{"compound": "Si–Si scission by aqueous N(CH3)4⁺/OH⁻ in Si(SiH3)2F-SiH3 (Si cluster model)", "system": "3 further explicit waters, etchant at 1 mol/L, its parts already together, associative path", "method": "ωB97M-V/SMD//B3LYP-D4", "remark": "this method missed its lab check", "reactant-complex free energy at 25 °C, referenced to the free reactants [kJ/mol]": 14.6, "Gibbs free energy change for forming the intermediate adduct from the separated reactants at 25 °C [kJ/mol]": -15.0, "G(TS2) − G(separated reactants) for Si–Si cleavage with H transfer at 25 °C [kJ/mol]": 10.7, "G_rel of the product complex (25 °C, reference: infinitely separated reactants) [kJ/mol]": -108.2}
{"compound": "P diffusion in bulk hcp Ru", "method": "PBEsol", "remark": "the same calculation in r2SCAN missed its lab check", "ΔE_sub of P relative to the most stable P state there [eV]": 0.00, "substitutional phosphorus–ruthenium vacancy pair energy relative to the most stable phosphorus state there [eV]": 2.54, "relative energy of the P interstitial or interstitialcy, referenced to the most stable P state there [eV]": 3.37}
{"compound": "SiH3Cl* → SiH3* + Cl* step on Si-terminated TaSi2(10-12) at a N(CH3)2 precoverage of 3.9 nm⁻²", "system": "1.53 nm² cell", "method": "optB88-vdW//rev-vdW-DF2", "remark": "the same calculation in rev-vdW-DF2 missed its lab check on clean surfaces' barriers; the surface itself rearranges; the layer rearranges into a higher form than its reference, and a lower one may exist", "reverse activation barrier from the separately adsorbed products [eV]": 1.36}
{"compound": "monoclinic HfO2 (P21/c) alloyed with Mg and W at 6.25% and 6.25% of the metal sites, respectively", "system": "stress-free, one quasi-random Hf28Mg2W2O64 cell", "method": "r²SCAN+rVV10", "lattice angle β [°]": 99.2, "cell volume normalised by the number of cation sites [Å3]": 33.91}
{"compound": "HfO2:(Sr,W) in the polar Pca2₁ phase, on 6.25% and 6.25% of cation sites respectively", "system": "stress-free, one quasi-random Hf28Sr2W2O64 cell, uniform polarization reversal with the polar and spacer layers swapping roles", "method": "PBEsol", "remark": "not checked against measurements; another path to the same state is lower", "polarization switching barrier [meV per formula unit]": 51.5}
{"compound": "β-Si3N4", "space_group": "P63/m", "system": "Nb on Si's site, charge -1, spin 1, about Cs symmetry, nucleus: Nb with 5 N at 1.96 to 2.60 Å, part of the defect and with the most spin", "method": "DD-PBE0 on HSE06 geometries", "remark": "not checked against measurements", "eQV_zz/h of the ⁹³Nb nucleus [MHz]": 39.9}
{"compound": "amorphous In-Zn oxide (In:Zn = 1:2)", "system": "O atom (bonded to 3 In and 1 Zn; 3.19 Å from the defect) at interstitial H (charge -1; as a hydroxyl; nearest metals In at 2.5 Å, In at 2.6 Å, In at 2.8 Å, In at 2.9 Å and In at 3.3 Å)", "method": "LAK on r²SCAN geometries", "remark": "such values missed their lab check; a learned potential made the glass; metals trap two of the electrons, and in HSE06 such forms are almost never as stable as charge +1; includes a lasting rearrangement of the glass", "nuclear quadrupole coupling constant C_Q of ¹⁷O [MHz]": -2.64}
{"compound": "Ge(100)-(2×1), with one F on each dimer atom", "system": "etch step (*Ge)2(*GeF)GeF + H2O(g) + H2O(g) → (*Ge)2(*GeF)Ge(OH) + HF(g) + H2O(g) (H2O replacing F, with a second H2O as the proton's relay), 1.28 nm² cell", "method": "transition-state theory on RPBE//r²SCAN+rVV10", "remark": "r2SCAN+rVV10 missed its lab check on barriers; the products lie above the transition state", "log10 of the elementary-step rate constant in s⁻¹ from the adsorbed state at T = 25 °C": 9.6, "log10 of the elementary-step rate constant in s⁻¹ from the adsorbed state at T = 250 °C": 10.5}
{"compound": "gaseous NbCl4(NEtMe)", "system": "name: tetrachloro(ethylmethylamido)niobium", "method": "ωB97M-V//ωB97X-D3(BJ)", "N 2p AO contribution to the ionized MO (vertical ionization) [%]": 50, "Cl 3p AO contribution to the ionized MO (vertical ionization) [%]": 25, "H 1s AO contribution to the ionized MO (vertical ionization) [%]": 9, "C 2p AO contribution to the ionized MO (vertical ionization) [%]": 8, "Nb 4d AO contribution to the ionized MO (vertical ionization) [%]": 8, "r_rms of the orbital vacated on vertical ionisation [Å]": 2.1}
{"compound": "GaN(11-20) surface without adsorbates", "system": "neutral Y atom on Ga's site, 1.14 nm² cell", "method": "rev-vdW-DF2//r²SCAN+rVV10", "remark": "r2SCAN+rVV10 missed its lab check", "surface-layer segregation energy relative to the fifth atomic layer (negative if favorable) [eV]": -1.68, "segregation energy E(atomic layer 2) − E(atomic layer 5) [eV]": -0.26, "third-atomic-layer segregation energy referenced to the fifth atomic layer (negative if exothermic) [eV]": -0.14, "ΔE_seg from layer 5 to layer 4 (negative values favour segregation) [eV]": 0.04}
{"compound": "reconstructed bare monoclinic HfO2(001) with O then replaced by S at 0.9 per nm²", "system": "recoil ejection of Hf from the surface, kick along the outward normal to the Hf atom, which has 5 Hf-O and 1 Hf-S bonds to the surface and lies 0.88 Å below the highest atom, 1.06 nm² cell at 0 K", "method": "r²SCAN molecular dynamics", "remark": "not checked against measurements; may be off, as the trajectory didn't conserve energy well", "estimated residual outward kinetic energy of HfO2 after escape, for a recoil energy of 15.38 eV [eV]": 0.53}
{"compound": "bare θ-TaN(0001), ending in Ta", "system": "surface Ta atom (bonded to 3 N, and to F of the adsorbate; 0.1 Å above the adsorbate-free surface's top heavy atom; one of 5 alike) beside reacted MoF6 (split into F4Mo (on Ta) and 2 × F (on Ta)), coverage 1.12 per nm²", "method": "r²SCAN on r²SCAN+rVV10 geometries", "remark": "the surface is metastable, as it has a lower form; other products may be lower", "ground-state q_Bader(Ta) [e]": 1.10, "Q_Bader of Ta (final state, incl. core-hole charge) [e]": 0.49, "max–min spread in initial-state Ta 4f7/2 chemical shifts among like atoms [eV]": 0.20}